First-principles data

ScVO2Br2 (Pmm2) by LDA => magnetic moment 0.33 Bohr magnetons per atom
AgMnInTe3 (P1), +3% biaxial strain in the (100) plane by r2SCANh => magnetic moment 0.00 Bohr magnetons per atom